BaSr₂Cu, (11-20) slab, about 9 Å thick, orientation given in the ordered crystal's axes, with europium in place of the outermost barium by r2SCAN => total magnetic moment per atom 1.14 μB/atom
Nb₂WS₄Se₂ (Cm, no. 8) by rVV10 => ΔH_f -0.94 eV per atom
In3Ga21Te10Br2S12 (P3), far pair by rVV10 => pair interaction energy E_int (negative values indicate attraction) 0.181 eV
K₂Cd₂F₂BrCl₃ (Pm, no. 6) by PBEsol => ΔH_f -1.79 eV per atom
TaIrCo₄ (F-43m, no. 216) by HISS => maximum site-projected spin moment 2.061 μ_B
ordered Cs₀.₅Rb₀.₅H (P4/mmm, no. 123), K_Cs center, 1 out of 8 by LDA (remark: doubtful: it includes the strain energy of another functional's geometry) => energy of substitution 0.17 eV
NbSn (Cmcm) by r2SCAN => length of lattice vector a 3.636 angstrom, lattice constant b 10.20 angstrom, lattice constant c 13.32 angstrom, mass density 8.533 g/cm^3, mean nearest-neighbour (NN) spacing 2.846 angstrom, minimum atomic pair distance r_min 2.814 angstrom
caesium calcium bromide (CsCaBr₃) (Cmcm, no. 63), (110) surface plane, thickness t = 12.4 Å by r2SCAN => electron affinity χ 1.73 eV
Ti₂NbB₄ (Immm, no. 71), (010) surface plane, thickness t = 8.1 Å by LDA => density of states N(E) averaged over approximately E_F ± 0.2 eV 0.562 states/eV per atom
In₄AlN₃P₂ (R3m, no. 160) by r2SCAN => density of states N(E) averaged over approximately E_F ± 0.4 eV 0.072 states/eV per atom
D019 Fe₃Ga (P6₃/mmc, no. 194), Ni_Fe center, 1 out of 18 by PBEsol => energy of substitution -0.15 eV
Sc8CdAg3 (C2/m) by r2SCAN-L => density of states N(E) averaged over approximately E_F ± 0.4 eV 1.459 states/eV per atom
ordered YTe₀.₅Se₀.₅ (P4mm, no. 99) by r2SCAN => density of states N(E) averaged over approximately E_F ± 0.4 eV 0.484 states/eV per atom
Hf5Ge3N (P63/mcm), neutral Hf vacancy (17-fold site), 36-atom cell by r2SCAN => largest displacement of a host atom 0.135 angstrom
WPt₅ (Cmmm, no. 65), (100) surface plane, thickness t = 3.9 Å by r2SCAN+SOC => E_vac − E_F 5.43 eV
Hg3ZnTe4 (I-42m), Cu substituting for Hg (site 1 of 2), 1 in 12 by r2SCAN => energy of substitution 0.46 eV
HfZr₂CN₂ (I4/mmm, no. 139), (110) surface plane, thickness t = 6.9 Å by r2SCAN+D3(BJ) => density of states N(E) averaged over approximately E_F ± 0.2 eV 0.210 states/eV per atom
ScZrCu₄Ga₂ (P-6m2, no. 187), neutral Vac_Cu center (next to 4 Cu, 3 Ga, 3 Sc and 1 Zr), relative to the pure elements, supercell of 32 atoms by HSE06 (remark: doubtful: it includes the strain energy of another functional's geometry) => ΔE_f 1.07 eV
SrCa2Ga2 (P4/mbm), La substituting for Sr, 1 in 6 by HSE06 => density of states N(E) averaged over approximately E_F ± 0.4 eV 0.563 states/eV per atom
perovskite erbium chromite, (100) surface plane, thickness t = 5.5 Å by PBEsol => density of states N(E) averaged over approximately E_F ± 0.2 eV 1.577 states/eV per atom, maximum site-projected spin moment 2.703 μ_B
GaBN₂ (P3m1, no. 156), (11-20) surface plane, thickness t = 4.3 Å by PBEsol => surface energy γ 1.20 J/m2
Zr₂TiNb₃N₆ (P3m1, no. 156), neutral Vac_Zr center (site 2 of 2), relative to the pure elements, supercell of 48 atoms by HSE06 (remark: doubtful: it includes the strain energy of another functional's geometry) => ΔE_f 3.28 eV
tin(II) monofluorophosphate (SnPO₃F) (P2₁/c, no. 14), two-dimensional crystal, 1L by r2SCAN+rVV10 => ionization potential 6.93 eV
HfFe₄Ge₆ (I-42m, no. 121), (001) surface plane, thickness t = 8.6 Å by r2SCAN (remark: doubtful: the cells may be in different spin or electronic states, so their differences needn't come from the stated change) => surface energy γ 1.95 J/m2